DFT results

With PET-OMat-S (machine-learned potential), we obtain for rhombohedral Mg2Zn3SSe4 (R3m, no. 160) a volume of 24 Å³ per atom. Calculations on Ti5Si (R32) with r2SCAN+D3(BJ)-ATM yield a volume of 16 Å³ per atom. Calculations on CoPdNi4 (Cmmm) (+2.25% biaxial strain in the (001) plane) with PET-OMat-S (machine-learned potential) yield a volume of 12 Å³ per atom. With PET-OMAD-S (machine-learned potential), we obtain for monoclinic Ca2Mg2SiGe5 (Pm, no. 6) a volume of 24 Å³ per atom.